Simulation summary

Calculations on a single copper adatom on a pseudomorphic zinc monolayer on copper (100) with DFT (PBEsol) (remark: not checked against measurements; the added element's arrangement is assumed) yield a minimum activation energy for surface diffusion by hopping of 0.183 eV and an activation energy for adatom exchange with a surface atom of 0.249 eV.